Computed values

BiIn₄As₂Sb [C222] (C222 order) was studied in DFT (PBEsol), where its energy relative to the P-4m2 order equals 0.414 meV/atom. In4Al2NAs5 [P3m1] was studied in PET-OMat-S+D3(BJ) (machine-learned potential), where its bulk modulus equals 64 GPa. Within r2SCAN meta-GGA, KRb₂As [P6₃/mmc] (+1% biaxial strain in the (0001) plane) is found to have an energy relative to the unstrained cell of 0.768 meV/atom and a mean in-plane stress, positive in tension of 0.315 GPa. Within HSE06 hybrid DFT, Mg₅S₂SeTe₂ [Cm] is found to have a calculated smallest direct gap of 2.905 eV. Within HSE06 hybrid DFT, Ga₆Ni₂Co₃Rh [I4/mmm] (+1.5% biaxial strain in the (110) plane) is found to have a calculated band gap of 0.00 eV. SnAsTe₃ [P2₁/m] was studied in GAM (remark: doubtful: it includes the strain energy of another functional's geometry), where its energy of formation equals 0.07 eV/atom. Within HSE06 hybrid DFT, AlGa₄As₃Sb₂ [Imm2] (+1.5% biaxial strain in the (100) plane) is found to have a longest distance from Sb to its first shell of neighbours of 2.642 Å and a strain normal to the (100) plane of -0.827 %. Within DFT (PBEsol), 211 MAX phase AlTi₂C (-2% uniaxial strain along [1-100]) is found to have a volume of 13.5 Å³/atom.